Relaxed structures from a DFT study of interstitial H near the interface of HfO2 on Ge(001)

They can include metastable forms and reference structures, such as a clean host or a free molecule. Learned potentials proposed many of the starting structures, and made any amorphous part.

A periodic cell (Ge88H5Hf37O86, charge -1), relaxed in HSE06:
216
Lattice="11.3521 0 0 0 11.3521 0 -0.0988 -0.4446 27.7928" pbc="T T T"
Ge 11.065 8.827 0.367
Ge 0.369 2.423 0.49
Ge 5.821 7.959 0.535
Ge 8.114 5.526 0.558
Ge 2.645 0.015 0.652
Ge 5.087 3.257 0.735
Ge 3.262 5.011 0.662
Ge 8.136 0.512 0.786
H 6.934 1.452 1.133
Ge 9.82 7.055 1.64
Ge 7.089 9.799 1.694
Ge 4.18 1.363 1.97
Ge 10.011 1.381 2.003
Ge 1.437 4.079 1.962
Ge 4.158 6.901 1.968
Ge 1.255 9.87 1.975
Ge 6.919 4.12 2.107
Ge 11.257 5.62 3.14
Ge 8.474 8.417 3.218
Ge 5.647 11.19 3.212
Ge 2.742 8.425 3.285
Ge 8.527 2.783 3.387
Ge 2.76 2.682 3.464
Ge 5.607 5.63 3.489
Ge 11.302 11.267 3.463
Ge 7.063 1.269 4.674
Ge 9.902 4.274 4.743
Ge 1.33 6.97 4.662
Ge 9.84 9.805 4.745
Ge 4.203 9.853 4.702
Ge 4.192 4.138 4.812
Ge 7.069 7.089 4.771
Ge 1.354 1.323 4.885
Ge 5.668 2.705 6.13
Ge 2.75 5.585 6.133
Ge 11.297 8.389 6.116
Ge 8.447 11.249 6.144
Ge 11.288 2.815 6.194
Ge 8.482 5.664 6.181
Ge 5.623 8.475 6.169
Ge 2.824 11.246 6.204
Ge 7.064 4.168 7.537
Ge 4.181 7.007 7.532
Ge 1.368 9.8 7.546
Ge 4.266 1.329 7.601
Ge 9.86 1.341 7.555
Ge 1.383 4.208 7.613
Ge 9.913 7.037 7.623
Ge 7.061 9.87 7.601
Ge 11.303 -0.104 8.932
Ge 5.613 5.584 8.931
Ge 5.678 -0.078 9.033
Ge 2.835 2.777 8.985
Ge 8.486 2.788 8.982
Ge -0.027 5.614 9.036
Ge 2.77 8.393 8.976
Ge 8.512 8.488 9.023
Ge 1.379 1.317 10.308
Ge 7.053 7.013 10.313
Ge 4.214 9.807 10.344
Ge 7.113 1.368 10.423
Ge 4.226 4.213 10.437
Ge 9.935 4.162 10.426
Ge 1.359 7.043 10.481
Ge 9.95 9.893 10.487
Ge 2.785 -0.109 11.688
Ge 8.503 5.668 11.735
Ge 5.623 8.383 11.741
Ge 0.02 2.684 11.799
Ge 5.668 2.763 11.809
Ge 8.599 0.045 11.889
Ge 2.739 5.583 11.874
Ge 0.005 8.485 11.978
Ge 7.048 9.926 13.041
Ge 4.133 1.333 13.084
Ge 7.242 4.109 13.13
Ge 4.193 6.994 13.232
Ge 1.319 4.137 13.277
Ge 9.885 7.007 13.319
Ge 1.493 9.968 13.339
Ge 10.07 1.366 13.446
Ge 5.88 5.666 14.329
Ge 5.516 -0.14 14.396
Ge 10.806 5.098 14.505
Ge 8.187 8.374 14.502
Ge 2.68 2.567 14.598
Ge 9.092 3.318 14.571
Ge 3.211 8.773 14.609
O 6.79 7.221 14.712
Ge 0.37 0.163 14.945
O 4.437 10.014 15.222
H 6.305 0.6 15.485
O 1.599 1.405 15.553
O 3.89 3.1 15.686
H 11.257 5.346 15.933
O 5.873 5.271 16.052
O 3.08 5.627 16.169
O 2.691 8.428 16.212
O 8.04 8.818 16.209
O 8.672 3.071 16.257
O 11.055 10.776 16.366
O 8.52 5.956 16.702
Hf 6.692 7.143 16.882
O 0.205 7.781 16.919
Hf 4.131 4.369 17.296
O 5.02 8.006 17.293
O 4.367 0.686 17.432
Hf 1.995 6.796 17.364
O 2.243 10.616 17.413
O 8.249 0.547 17.54
O 5.888 3.043 17.454
Hf 7.592 4.22 17.538
Hf 4.203 9.806 17.522
O 6.203 10.38 17.75
O 2.374 3.228 17.846
Hf 2.463 1.192 17.905
O 0.382 5.588 17.932
Hf 0.529 9.56 17.91
Hf 6.29 1.139 18.01
Hf 9.976 6.797 18.115
Hf 8.25 9.899 18.099
O 6.053 5.612 18.401
O 9.964 8.842 18.375
O 0.476 1.239 18.641
O 7.723 7.758 18.551
Hf 9.743 1.551 18.665
O 3.028 5.564 18.72
O 2.027 8.246 18.83
O 10.487 3.511 18.917
O 8.015 2.716 19.004
O 8.537 5.269 19.037
Hf 1.036 4.086 19.121
O 9.741 11.04 19.394
O 4.081 9.856 19.576
O 0.908 10.232 19.849
O 5.772 0.86 19.901
O 2.856 1.046 19.881
O 4.298 3.625 19.883
Hf 6.943 6.487 19.963
O 7.552 10.063 20.016
O 10.384 6.731 20.053
Hf 9.141 3.95 20.512
O 5.98 8.122 20.608
Hf 0.854 0.782 20.723
Hf 3.494 5.36 20.717
Hf 2.435 9.069 20.717
O 9.999 1.847 20.775
O 1.201 2.804 20.78
O 1.418 5.302 20.756
Hf 5.688 10.209 20.787
Hf 4.451 2.011 20.954
Hf 9.169 10.284 21.188
O 3.358 7.287 21.29
O 7.942 5.437 21.37
O 5.435 5.738 21.45
O 10.546 4.547 21.802
Hf 10.858 6.74 21.952
O 9.337 8.456 21.985
O 0.821 8.37 22.082
O 4.081 9.498 22.101
O 1.921 10.854 22.069
O 10.772 -0.177 22.192
O 8.119 3.075 22.151
O 8.143 0.174 22.335
O 5.353 0.289 22.338
Hf 5.095 7.679 22.413
O 3.207 1.738 22.519
O 5.374 3.118 22.528
Hf 1.062 3.982 22.475
O 3.1 4.369 22.463
Hf 6.76 4.531 22.749
Hf 9.545 1.777 22.832
O 6.693 9.245 22.78
O 0.224 2.15 23.263
Hf 3.549 -0.127 23.377
O 0.823 5.836 23.41
O 6.711 6.666 23.43
Hf 0.53 9.878 23.425
O 9.53 6.433 23.518
Hf 8.297 8.132 23.795
Hf 6.721 -0.21 23.927
Hf 3.84 3.188 23.965
O 4.568 7.491 24.363
O 10.24 9.098 24.416
O 2.319 9.864 24.377
O 9.466 3.287 24.486
O 1.831 3.698 24.55
O 8.898 0.852 24.57
O 7.292 4.474 24.732
O 4.915 10.417 24.697
O 4.783 4.73 24.833
O 2.987 1.387 24.925
O 6.431 1.629 24.85
O 0.096 -0.018 25.003
O 7.864 9.798 25.024
Hf 1.023 1.8 25.14
Hf 9.287 5.295 25.146
Hf 1.452 5.709 25.375
Hf 5.981 6.267 25.352
Hf 8.038 2.419 25.642
O 8.039 6.915 25.553
Hf 3.611 8.852 25.611
O 2.163 7.492 25.728
Hf 9.636 10.587 25.697
O 10.994 5.645 26.067
O 11.236 2.489 26.657
O 5.164 7.784 26.69
O 8.438 0.662 26.941
O 2.55 4.886 26.881
O 8.525 4.091 26.972
H 0.451 7.822 27.022
H 5.477 2.437 27.111
O 3.339 9.912 27.291
O 9.975 9.695 27.481
O 1.478 0.783 27.639
O 6.607 6.028 27.659

A periodic cell (Ge176H9Hf74O172, charge +1), relaxed in HSE06:
431
Lattice="11.3521 11.3521 0 -11.3521 11.3521 0 -0.0988 -0.4446 27.7928" pbc="T T T"
Ge -0.248 8.839 0.403
Ge -0.284 20.18 0.403
Ge 0.42 2.464 0.491
Ge -3.15 5.511 0.507
Ge -5.467 7.871 0.457
Ge 5.898 7.986 0.486
Ge 0.435 13.834 0.488
Ge -3.151 16.906 0.513
Ge -8.653 11.383 0.599
Ge -2.528 11.395 0.627
Ge 2.719 11.407 0.599
Ge 8.756 11.36 0.644
Ge 3.332 5.059 0.678
Ge 5.145 14.615 0.67
Ge -6.216 14.652 0.667
Ge 3.343 16.382 0.667
Ge -4.004 9.588 1.517
Ge -1.489 7.044 1.637
Ge 7.105 9.82 1.715
Ge -1.505 18.413 1.666
Ge 1.327 9.921 1.949
Ge 4.236 12.744 1.938
Ge -7.195 12.812 1.921
Ge 1.299 21.267 1.947
Ge -1.242 1.411 2.041
Ge 1.492 4.118 1.952
Ge 4.255 6.937 1.956
Ge -4.383 15.503 2.04
Ge 1.513 15.461 1.97
Ge 6.979 15.469 2.046
Ge 4.247 18.259 1.98
Ge -1.222 12.792 2.065
H -5.202 10.447 2.26
Ge -0.037 16.984 3.149
Ge -0.041 5.628 3.153
Ge 5.692 11.241 3.209
Ge -2.848 19.789 3.245
Ge 2.779 19.785 3.25
Ge -2.796 8.379 3.29
Ge 2.796 8.434 3.261
Ge -2.825 14.148 3.342
Ge -2.824 2.757 3.355
Ge 2.772 2.73 3.492
Ge 5.666 5.629 3.474
Ge -11.334 11.276 3.5
Ge 0.036 11.275 3.499
Ge -5.892 11.494 3.479
Ge 2.82 14.038 3.463
Ge 5.676 16.951 3.477
Ge -1.425 4.249 4.707
Ge 1.378 6.996 4.659
Ge 4.251 9.858 4.678
Ge 7.108 12.623 4.698
Ge -1.412 15.61 4.713
Ge 1.379 18.341 4.666
Ge -4.252 7.053 4.789
Ge 7.111 7.076 4.778
Ge -7.174 9.827 4.753
Ge -1.444 9.825 4.769
Ge -4.192 12.695 4.768
Ge -7.114 15.523 4.818
Ge 4.242 15.495 4.819
Ge -1.465 21.168 4.761
Ge -9.944 12.68 4.915
Ge 1.434 12.68 4.908
Ge 2.785 5.609 6.145
Ge -0.007 8.391 6.142
Ge 5.704 14.057 6.149
Ge 2.794 16.948 6.137
Ge -0.017 19.744 6.133
Ge -0.043 2.813 6.198
Ge -2.827 5.631 6.187
Ge -5.693 8.461 6.181
Ge 5.653 8.47 6.163
Ge -2.849 11.241 6.191
Ge 2.884 11.232 6.217
Ge 8.488 11.252 6.17
Ge -5.669 14.098 6.184
Ge -0.027 14.16 6.188
Ge -2.829 16.995 6.177
Ge -8.515 11.251 6.264
Ge -1.463 1.347 7.58
Ge -4.257 4.161 7.557
Ge 1.409 4.211 7.602
Ge -7.149 7.016 7.557
Ge -1.409 7.023 7.619
Ge 4.208 7.028 7.552
Ge 1.411 9.804 7.568
Ge -4.274 9.865 7.613
Ge 7.08 9.864 7.599
Ge -7.059 12.684 7.63
Ge -1.445 12.704 7.584
Ge 4.3 12.677 7.612
Ge -4.25 15.539 7.573
Ge 1.413 15.56 7.602
Ge -1.409 18.375 7.619
Ge 1.379 21.147 7.59
Ge -5.716 5.58 8.948
Ge -0.034 -0.102 8.973
Ge -2.845 2.784 9.014
Ge 2.842 2.777 8.998
Ge 0 5.603 9.037
Ge 5.631 5.595 8.956
Ge -8.558 8.399 9.02
Ge 2.797 8.403 9.019
Ge -2.825 8.467 9.023
Ge 8.523 8.471 9.018
Ge -0.013 11.244 8.962
Ge 5.693 11.259 9.042
Ge -2.841 14.138 9.012
Ge 2.852 14.12 8.987
Ge 0.002 16.955 9.033
Ge -5.663 11.263 9.052
Ge 1.402 1.318 10.339
Ge -4.288 7.009 10.33
Ge 7.067 7.017 10.334
Ge 1.41 12.671 10.335
Ge -1.384 4.162 10.438
Ge 4.235 4.211 10.447
Ge -7.129 9.826 10.394
Ge 4.228 9.829 10.391
Ge -4.236 12.706 10.428
Ge 7.113 12.702 10.427
Ge -1.381 15.515 10.437
Ge 4.234 15.557 10.443
Ge 1.37 7.027 10.486
Ge -1.399 9.877 10.484
Ge 9.943 9.874 10.492
Ge 1.367 18.376 10.488
Ge -2.821 5.668 11.741
Ge -2.82 17.02 11.74
Ge 0.033 2.675 11.827
Ge -5.723 8.373 11.765
Ge 5.63 8.377 11.768
Ge -8.559 11.266 11.763
Ge 2.798 11.265 11.761
Ge 0.037 14.025 11.823
Ge -5.679 14.105 11.82
Ge 5.674 14.103 11.818
Ge 2.745 5.572 11.893
Ge -2.777 11.367 11.886
Ge 8.57 11.369 11.891
Ge 2.746 16.921 11.89
Ge 0.001 8.46 11.975
Ge 0 19.812 11.976
Ge -4.077 4.086 13.107
Ge -4.305 9.902 13.07
Ge 7.045 9.904 13.076
Ge -4.075 15.438 13.107
Ge -7.157 6.976 13.246
Ge 4.197 6.978 13.247
Ge -7.195 12.718 13.168
Ge 4.159 12.718 13.168
Ge 1.325 4.136 13.31
Ge -1.458 6.999 13.345
Ge -9.887 9.924 13.341
Ge 1.468 9.924 13.337
Ge 1.325 15.488 13.307
Ge -1.458 18.35 13.346
Ge -1.319 1.342 13.417
Ge -1.316 12.694 13.414
Ge -5.444 5.636 14.297
Ge -5.442 16.989 14.297
Ge -5.854 11.166 14.43
Ge 5.496 11.167 14.434
Ge -0.548 5.087 14.534
Ge -3.164 8.355 14.545
Ge 8.189 8.357 14.547
Ge -0.546 16.438 14.533
Ge -2.261 3.292 14.583
Ge -8.179 8.733 14.634
Ge 3.172 8.732 14.635
Ge -2.258 14.643 14.583
Ge 2.61 2.532 14.691
O -4.574 7.207 14.691
O 6.779 7.209 14.692
Ge 2.611 13.885 14.687
Ge 0.256 0.079 14.913
Ge 0.258 11.429 14.907
O -6.99 10.007 15.212
O 4.359 10.007 15.214
O 1.47 1.331 15.515
O 1.471 12.682 15.51
H -5.031 11.818 15.556
H 6.319 11.819 15.56
O -5.492 5.185 16
H -0.103 5.337 15.964
O -5.488 16.538 15.999
H -0.1 16.687 15.962
O -7.842 14.188 16.129
O 3.51 14.186 16.127
O 2.58 8.442 16.228
O -3.359 8.8 16.245
O 7.993 8.801 16.248
O 2.584 19.795 16.229
O -2.705 3.013 16.267
O -0.466 10.766 16.324
O 10.885 10.77 16.332
O -2.702 14.365 16.268
O 2.992 5.62 16.368
O 2.991 16.972 16.364
O -2.896 5.926 16.671
O -2.896 17.28 16.67
Hf -4.783 7.101 16.848
Hf 6.568 7.104 16.849
O 0.005 7.887 17.01
O 0.008 19.241 17.009
O -6.388 8.083 17.152
O 4.961 8.082 17.151
O -7.041 11.886 17.336
O 4.31 11.885 17.333
Hf 1.809 6.886 17.428
Hf 1.81 18.24 17.426
Hf -3.889 4.169 17.461
O -9.284 10.638 17.528
O 2.065 10.638 17.527
O -3.285 11.837 17.499
O 8.072 11.835 17.503
O -5.599 14.37 17.505
O 5.755 14.368 17.504
Hf -3.89 15.523 17.458
Hf 3.952 4.382 17.56
Hf -7.342 9.807 17.553
Hf 4.008 9.807 17.551
Hf 3.952 15.734 17.556
Hf -8.949 12.647 17.726
Hf 2.402 12.648 17.715
O 0.236 5.623 17.916
O 0.237 16.976 17.914
Hf 0.233 9.688 18.038
Hf -5.159 12.449 17.968
Hf 6.194 12.445 17.963
Hf 0.236 21.041 18.043
O 2.177 3.316 18.114
O 2.175 14.668 18.109
Hf -1.543 6.695 18.179
Hf -3.198 9.806 18.157
Hf 8.156 9.805 18.161
O -5.264 10.28 18.203
O 6.087 10.279 18.202
Hf -1.541 18.047 18.176
O -5.538 5.619 18.346
O 5.812 5.62 18.347
Hf -1.639 1.53 18.535
O -3.779 7.7 18.52
O 7.571 7.702 18.521
Hf -1.642 12.885 18.526
O 0.475 1.198 18.579
O 0.473 12.552 18.571
O -1.517 8.602 18.795
O -1.517 19.953 18.791
O 2.772 5.659 18.899
O 1.839 8.311 18.892
O -1.512 10.878 18.859
O 9.84 10.876 18.873
O 2.772 17.012 18.895
O 1.841 19.664 18.893
O -0.922 3.46 18.97
O -3.06 5.244 18.963
O -3.343 14.056 18.96
O 8.012 14.054 18.963
O -0.924 14.815 18.965
O -3.062 16.597 18.96
Hf 0.876 4.256 19.293
Hf 0.875 15.607 19.289
O -7.416 9.865 19.564
O 3.933 9.864 19.563
O 2.86 12.465 19.745
O -8.488 12.466 19.755
Hf -4.597 6.429 19.924
O -5.623 12.319 19.862
O 5.727 12.317 19.856
O -7.126 15.109 19.866
O 4.223 15.11 19.856
Hf -4.598 17.782 19.923
O 0.59 10.209 20.049
O 0.602 21.564 20.05
O -3.622 10.177 20.13
O 7.726 10.175 20.134
O -1.141 6.123 20.174
O -1.142 17.478 20.172
Hf -2.314 4.022 20.463
O -5.4 8.157 20.517
O 5.951 8.155 20.52
Hf -2.314 15.377 20.458
O -1.302 1.365 20.613
Hf -5.628 10.235 20.563
Hf 5.72 10.232 20.561
O -1.306 12.717 20.603
Hf 0.98 0.846 20.662
Hf -8.947 9.097 20.744
Hf 2.404 9.091 20.741
Hf 0.979 12.198 20.651
O 1.238 2.868 20.826
O 1.233 14.218 20.823
Hf 3.382 16.784 20.844
Hf 3.383 5.429 20.851
Hf -6.941 13.437 20.895
Hf 4.407 13.436 20.881
O 1.226 5.436 21.014
Hf -1.804 10.413 20.973
Hf 9.541 10.415 20.984
O 1.224 16.789 21.008
O -3.538 5.422 21.327
O 3.333 7.352 21.336
O -3.533 16.78 21.326
O 3.332 18.706 21.336
O -6.007 5.78 21.465
O 5.348 5.78 21.469
O -0.914 3.909 21.907
Hf -0.383 6.749 21.925
O -1.815 8.589 21.902
O -0.915 15.261 21.902
Hf -0.385 18.105 21.924
O -1.817 19.938 21.905
O 4.17 9.545 22.026
O -7.181 9.55 22.027
O -9.339 10.835 21.993
O 2.013 10.833 21.982
O -3.301 3.018 22.055
O 0.89 8.32 22.124
O -3.302 14.372 22.052
O 0.889 19.675 22.126
O -5.926 11.668 22.22
O 5.427 11.659 22.217
O -0.441 11.232 22.349
Hf -6.199 7.761 22.395
Hf 5.155 7.757 22.4
O 10.909 11.223 22.356
O -2.985 11.5 22.366
O 8.365 11.5 22.372
O 3.028 4.39 22.534
O -8.138 13.096 22.479
O 3.214 13.089 22.469
O -6.021 14.496 22.491
O 5.332 14.482 22.472
O 3.026 15.729 22.515
Hf 1.002 3.896 22.619
Hf 0.999 15.252 22.615
Hf -1.687 1.854 22.739
O -4.605 9.219 22.73
O 6.748 9.208 22.738
Hf -1.685 13.206 22.73
Hf -4.603 4.489 22.763
Hf -4.594 15.85 22.764
O -1.823 6.452 23.345
Hf -7.704 11.223 23.29
Hf 3.647 11.218 23.283
O -1.82 17.8 23.348
O 0.352 2.058 23.385
O -4.587 6.7 23.36
O 6.76 6.688 23.374
Hf 0.607 9.882 23.433
O 0.348 13.419 23.388
Hf 0.605 21.231 23.443
O 0.621 5.723 23.523
O 0.631 17.082 23.52
Hf -2.97 8.213 23.637
Hf 8.382 8.208 23.643
Hf -4.553 11.162 23.733
Hf 6.795 11.154 23.735
Hf 3.851 14.548 23.946
Hf -7.5 14.558 23.967
O -6.748 7.496 24.327
O 4.605 7.492 24.334
O -8.911 9.865 24.304
O 2.438 9.865 24.296
O -1.794 3.407 24.422
O -1.017 9.076 24.422
O -1.792 14.773 24.421
O -1.018 20.419 24.431
O -6.354 10.429 24.621
O 4.995 10.43 24.619
O 9.313 12.339 24.62
O -2.057 12.354 24.611
O 1.866 3.7 24.664
O -3.953 4.548 24.72
O -4.629 12.973 24.749
O 6.736 12.967 24.747
O 1.873 15.055 24.657
O -3.958 15.89 24.727
O 4.916 16.073 24.703
O 4.898 4.723 24.766
O -3.371 9.897 24.886
O 7.981 9.893 24.887
O -8.249 12.758 24.915
O 3.103 12.757 24.906
Hf -1.975 5.386 25.042
O -11.05 11.208 25.13
O 0.302 11.221 25.113
Hf -1.973 16.746 25.053
Hf 1.13 1.726 25.221
Hf 1.134 13.086 25.219
Hf -5.261 6.295 25.26
Hf 6.083 6.306 25.283
Hf 1.443 5.733 25.439
Hf 1.452 17.088 25.436
O -3.23 7.002 25.456
O -3.229 18.353 25.458
Hf -7.669 8.872 25.553
Hf 3.677 8.872 25.555
Hf -1.625 10.648 25.559
Hf 9.724 10.634 25.579
Hf -3.099 13.821 25.609
Hf 8.27 13.788 25.625
O 2.183 7.524 25.684
O 2.187 18.88 25.69
O -0.359 5.749 26.157
O -0.348 17.102 26.156
O -6.118 7.777 26.643
O -0.142 2.456 26.664
O 5.243 7.816 26.651
O -0.138 13.821 26.664
O 2.581 4.965 26.925
H 0.339 8.02 26.892
O 2.611 16.317 26.914
H 0.32 19.381 26.896
O -2.701 4.098 26.951
O -2.833 11.943 26.981
O 8.514 11.931 26.989
H 5.511 13.785 27.047
O -2.719 15.479 26.954
H -5.871 13.759 27.056
O 3.388 9.936 27.248
O -7.933 9.936 27.262
O -4.665 5.98 27.586
O -1.437 9.794 27.567
O 9.861 9.763 27.58
O -9.773 12.218 27.613
O 1.575 12.223 27.61
O -4.639 17.428 27.627
